tetragonal ordered Cs₀.₅Rb₁.₅Te (P4̄m2) | WC | hole mass (harmonic mean over directions): 1.950 m_e | shear modulus (Hill average): 5.18 GPa | Young's modulus (Hill average): 13.59 GPa | elastic constant C11: 18.89 GPa | elastic constant C12: 9.32 GPa
MgCd2Zn2O5 (R3m) | optPBE-vdW | hole mass (harmonic mean over directions): 0.374 m_e
Pb2HgSSe2 (P3m1) | WC (remark: doubtful) | hole mass (harmonic mean over directions): 0.201 m_e
tetragonal SnRaNa₂Se₄ (I4̄2m) | DFT (PBEsol) (remark: doubtful) | hole mass (harmonic mean over directions): 1.030 m_e